| crystal | symmetry | case | theory | defect formation enthalpy ΔHf [eV] |
|---|---|---|---|---|
| Sr2ErTaO6 | P21/c | neutral O vacancy, O-rich | r2SCAN | 7.1 |
| Ti5N2 | C2/c | V_{N}^× center, N-rich | r2SCAN | 4.5 |